Simulation summary

[DFT (r2SCAN)] SnIn₂Ti₅ (I4/mmm): volume = 18.5 Å3/atom
[GAM] ScAlO3 (P21/m): conduction-band effective mass = 3.53 m₀
[PBEsol+DMFT] CrIrTe (Cmcm), at 4 GPa: largest paramagnetic-state d-shell local moment at long times = 0.213 μB, largest unscreened (instantaneous) d-shell local moment = 1.993 μB, mass enhancement factor = 1.234
[rVV10] C₅H₅NTe₃ (P-1), at p = 3 GPa: lattice constant a = 4.191 Å, length of lattice vector b = 6.900 Å, c = 13.21 Å, density ρ = 4.181 g/cm3, average nearest-neighbor distance ⟨dNN⟩ = 1.413 Å, shortest bond length from N to its first coordination sphere = 1.382 Å
[DFT (r2SCAN)] TaCs₂Br₆ (P-3m1): volume = 35.2 Å3/atom
[DFT (LDA)] CCl2Se4 (Pna21): calculated lowest direct bandgap = 1.225 eV
[DFT (PBEsol)] SmTeF (P4/nmm): formation energy from the elements = -2.49 eV per atom
[hybrid DFT (HSE06)] silicon dioxide (I4₁/amd): density ρ = 3.912 g/cm3, average nearest-neighbor distance ⟨dNN⟩ = 1.753 Å, lattice constant a = 3.484 Å, c = 8.403 Å, shortest interatomic distance involving Si = 1.753 Å [measured: SiO2 (amorphous, fused quartz glass): density 2.2 g/cm³ (293 K)]
[DFT (PBEsol)] hexagonal Gd2O3 (P-3m1), +1% biaxial strain in the (10-10) plane: c = 5.893 Å, density ρ = 8.605 g/cm3, average nearest-neighbor distance ⟨dNN⟩ = 2.291 Å, shortest bond length from O to its first coordination sphere = 2.229 Å, longest O bond length in the first coordination shell = 2.617 Å, relative change in the (10-10) interplanar spacing = -1.150 % [measured: unstrained Gd2O3 (Ia-3): density 7.61 g/cm³]
[HSE06@PBE] NbZrBaNaO₆ (F-43m): calculated lowest direct bandgap = 4.257 eV
[PET-OMat-S (machine-learned potential)] AlZn₂Ni (P6₃/mmc): formation energy from the elements = -0.27 eV per atom
[HSE06+BSE] columbite-type stannic oxide: reflectance R at λ = 589 nm = 12.40 %, n(589 nm) = 2.087 [measured: SnO2 (P42/mnm): refractive index 1.997 (at 589 nm)]
[DFT (PBEsol)] GaAlAu₁₀Sr₂ (P-4m2), -1% uniaxial strain parallel to [001]: calculated VBM–CBM gap = 0.00 eV
[mBEEF] IrPtNiSi3 (Pmm2), on the lattice of CoPtNiSi3: calculated VBM–CBM gap = 0.00 eV
[PET-OMAD-S (machine-learned potential)] Mo₁₅Ti (Pm-3m): bulk modulus K = 248 GPa
[hybrid DFT (HSE06)] Ba2TlSbO6 (Fm-3m): calculated VBM–CBM gap = 1.08 eV